First-principles data

Formula, Space group, measured, Method, Static dielectric constant
AcAuO₂, R3̄m, -, r²SCANh, 11.1
La₂NiTiO₆, P2₁/m, -, "r²SCAN+U, with HSE06's ε∞", 36.7
LuZn₃Hf₃F₂₁, Cmc2₁, -, PBE0, 6.5
kyanite (Al₂SiO₅), P1̄, "static permittivity 7.8 (kyanite, at 1 MHz)", PBE0, 8.1